Simulation summary

| crystal | theory | remark | result |
|---|---|---|---|
| interface between Y₃Re and amorphous HfO₂ | r2SCAN | a learned potential made the glass | metal work function after separation from the dielectric 3.014 eV |
| crystalline Re3Ni on amorphous ZrO2 with 7 O/nm² between them | r2SCAN | a learned potential made the glass | metal work function after separation from the dielectric 5.990 eV; work per unit area to separate the interface without relaxation 2.181 J/m² |
| interface between largely disordered Au₃Lu and amorphous HfO₂, with 4.5 interfacial O atoms per nm² | r2SCAN | a learned potential made the glass | metal work function after separation from the dielectric 4.473 eV |
| interface between Re₃Nb and amorphous HfSiO₄ | r2SCAN | a learned potential made the glass | metal work function after separation from the dielectric 3.734 eV; work per unit area to separate the interface without relaxation 1.966 J/m² |